Computed values

Task: estimate the r2SCAN result for La2NpO6 in C2/m, #12 (remark: the magnetic order is undecided).
Answer: largest atom-resolved magnetic moment 0.96 μ_B, magnetization 0.09 T and energy advantage of parallel spin alignment over the best alternative arrangement 0.0 meV per magnetic atom

Task: estimate the PBE result for Cl3NaV in Cmcm, #63.
Answer: largest atom-resolved magnetic moment 2.22 μ_B, magnetization 0.00 T and energy advantage of parallel spin alignment over the best alternative arrangement -225 meV per magnetic atom

Q: What does r2SCAN give for Ni2RbSe2 in I4/mmm, #139?
A: The largest atom-resolved magnetic moment is 0.98 μ_B, the magnetization is 0.26 T, the spin polarization ratio at the Fermi energy (absolute value) is 40 % and the energy advantage of parallel spin alignment over the best alternative arrangement is 4 meV per magnetic atom.

Task: estimate the PBE result for Fe3SbSn2 in P6/mmm, #191.
Answer: largest atom-resolved magnetic moment 2.23 μ_B, magnetization 0.00 T, spin polarization ratio at the Fermi energy (absolute value) 0.0 % and energy advantage of parallel spin alignment over the best alternative arrangement -2.5 meV per magnetic atom

Task: estimate the PBE result for B2CMn2Nb in Cmmm, #65.
Answer: largest atom-resolved magnetic moment 1.42 μ_B, magnetization 0.00 T, spin polarization ratio at the Fermi energy (absolute value) 0.0 % and energy advantage of parallel spin alignment over the best alternative arrangement -20.4 meV per magnetic atom

Task: estimate the PBE result for Al2EuO6Y in Pmc21, #26.
Answer: largest atom-resolved magnetic moment 5.99 μ_B, magnetization 0.66 T, spin polarization ratio at the Fermi energy (absolute value) 100 % and energy advantage of parallel spin alignment over the best alternative arrangement 1 meV per magnetic atom

Q: What does r2SCAN give for EuNi2Sb2 in I4/mmm, #139?
A: The largest atom-resolved magnetic moment is 6.84 μ_B, the magnetization is 0.00 T, the spin polarization ratio at the Fermi energy (absolute value) is 0.0 % and the energy advantage of parallel spin alignment over the best alternative arrangement is -7 meV per magnetic atom.

Q: What does r2SCAN+U give for O4SiV2 in Pmma, #51?
A: The largest atom-resolved magnetic moment is 2.15 μ_B, the magnetization is 0.00 T and the energy advantage of parallel spin alignment over the best alternative arrangement is -227 meV per magnetic atom.